Computed values

TaNbCo₁₀ [C2/m] by SevenNet-l3i5 (machine-learned potential) -> K_0 195 GPa
TiSiC2 [R3m] by LDA (VWN) (remark: doubtful) -> CBM effective mass 0.77 mₑ